Calculated properties

NiTiPt [No. 74] (under 4.5 GPa) was studied in MACE-MPA-0 (machine-learned potential), where its average volume per atom equals 14.0 Å³/atom.